DFT results

SnCu2GeO6 (space group Pmm2) was studied in HSE06+D3(BJ) (remark: not the ground state; doubtful: the cell and its end members may not have kept one structure), where its formation energy referenced to the Pmma phases of CuGeO3 and CuSnO3 equals 27.80 meV atom⁻¹.